First-principles data

With r2SCAN+rVV10, we obtain for one Ne atom in amorphous MgSiO3 (at one cell's bottleneck, in a ring of 3 Mg, 3 Si and 6 O atoms, centred 1.6 Å from the nearest atom of the undisturbed glass, closest contact Ne to Mg 2.13 Å, at the transition state) (remark: a learned potential made the glass) a Ne Bader charge of -0.05 e, a displacement of the most displaced atom of the amorphous host of 0.62 Å and a strain energy E<sub>strain</sub> of the host glass of 0.90 eV.